First-principles data

With PBEsol, we obtain for Bi1 Cr1 Cu1 O6 Sc1 (space group Cm) (remark: doubtful: the cell and its end members may not have kept one structure) a ΔH_mix relative to CuBi2CrO6 (C2/m) and CuSc2CrO6 (C2/m) of 20.57 meV/atom.